Simulation summary

We ran GGA-PBEsol on cubic Zr3TaC4 (space group Pm-3m) (remark: doubtful) and found that its energy of mixing from TaC and ZrC in the Fm-3m structure is -15.08 meV/atom.